formula	space group	case	method	remark	result
Cd4Hg2S3Se3	Pmm2	As substituting for Se (site 1 of 3), 1 in 6	DFT-r2SCAN	-	lattice parameter a 4.212 Å; unit cell dimension b 4.216 Å; unit-cell parameter c 18.40 Å; average bond length at the dopant site (4 nearest neighbors) 2.607 Å; change in cell volume per atom -0.222 %
chromium molybdenum vanadium nitride (Cr2MoVN4)	P-6m2	aluminum substitutional on chromium (Al_Cr), x_Al = 25%	optB88-vdW	-	DOS within ~0.4 eV of EF 0.438 states/eV per atom
Sc-Au-In compound Sc2Au6In	C2/m	(100) slab, film thickness 8.7 Å	DFT-PBEsol	-	DOS within ~0.2 eV of EF 0.398 states/eV per atom
La3AuGa3Ge2	P-62m	(10-10) surface, 6.3 Å film	N12	doubtful: it includes the strain energy of another functional's geometry	surface energy σ 0.96 J/m2
LaYCu2Si2	-	(11-20) film, about 8 Å thick (on the ordered crystal's own axes), with Au for the outermost Cu	DFT-r2SCAN	-	work function φ 3.64 eV
ordered Mg0.5Zn0.5Te	Pm	-	MN12-SX	-	calculated bandgap 2.48 eV
scandium hafnium telluride (ScHf3Te8)	C2/m	nanosheet, N = 2 layers	DFT (LDA)	doubtful	work function φ 5.53 eV
ilmenite-type ZnSnO3	-	-	DFT-r2SCAN	-	volume per atom 11.5 Å3/atom
HfTaAl4	F-43m	-	DFT (LDA)	-	DOS within ~0.4 eV of EF 0.464 states/eV per atom
In2Ga5P3Sb4	Cm	nitrogen substitutional on phosphorus (NP) (next to 4 In), 1/9 substitution	OFR2	doubtful: it includes the strain energy of another functional's geometry	substitution energy E_sub 1.09 eV
Mo-Ni-Ga compound Mo6NiGa	Pm-3	-	BEEF-vdW	-	calculated bandgap 0.00 eV
Hf3S4Se2	P31m	neutral interstitial sulfur (S_i), 27-atom simulation cell	DD-PBE0+SOC	-	calculated widest band gap in the vicinity of the Fermi level 1.510 eV; calculated energy gap between occupied and unoccupied states 1.510 eV